Calculated properties

## P6$_{3}$mc GaN (0001)A/Fm-3m Li$_{2}$O (111) interface
r2SCAN+rVV10 results
ideal work of separation: 2.70 J/m2
minimum distance across the interface d$_{min}$: 1.90 angstrom
interface dipole: 2.48 eV

## Fm-3m Pb (110)/P2$_{1}$/c MoO$_{2}$ (10-1) interface
r2SCAN+rVV10 results
ideal work of separation: 0.954 J/m2
minimum distance across the interface d$_{min}$: 2.33 angstrom
work function difference (film minus the substrate): -0.959 eV

## Pm-3m TbZn (110)/P4$_{2}$/mnm RuO$_{2}$ (100) interface
r2SCAN+rVV10 results
ideal work of separation: 4.39 J/m2
minimum distance across the interface d$_{min}$: 1.96 angstrom
work function difference (film minus the substrate): -2.19 eV

## P6$_{3}$/mmc NbSe$_{2}$ (0001)/F-43m YNiSb (110) interface
r2SCAN+rVV10 results
remark: this method failed a lab check: work of separation
ideal work of separation: 1.26 J/m2